Calculated properties

tetragonal barium titanate, under uniaxial strain of +2.4% in the [001] direction, other dimensions fixed / PBE / lowest q = 0 optical phonon frequency ν_opt (minus sign if imaginary): -126.3 cm^-1
MoSiC₂ (space group #156), (0001) biaxial strain, ε = +2.4% / r²SCAN / lowest q = 0 optical phonon frequency ν_opt (minus sign if imaginary): 172.5 cm^-1
Ga₃As₂Sb (space group #44), (100) biaxial strain, ε = -3% / r²SCAN / lowest q = 0 optical phonon frequency ν_opt (minus sign if imaginary): 65.16 cm^-1
PdNiSi (space group F-43m) / MACE-MPA-0 (machine-learned potential) / lowest q = 0 optical phonon frequency ν_opt (minus sign if imaginary): 168.9 cm^-1
ordered Ge₀.₅Si₀.₅O₂ (space group #65), -1.2% [001] uniaxial strain / PBEsol / lowest q = 0 optical phonon frequency ν_opt (minus sign if imaginary): 176.9 cm^-1
MnFe₂Pt₃ (space group #123) / PET-OMat-S (machine-learned potential) / lowest q = 0 optical phonon frequency ν_opt (minus sign if imaginary): 61.24 cm^-1
Pb₂SnS₂Se (space group #44) / PET-MAD-S 1.6 (machine-learned potential) / lowest q = 0 optical phonon frequency ν_opt (minus sign if imaginary): -122.6 cm^-1
Bi₂CoAlO₆ (space group #123) / CHGNet 0.3.0 (machine-learned potential) / lowest q = 0 optical phonon frequency ν_opt (minus sign if imaginary): -189.0 cm^-1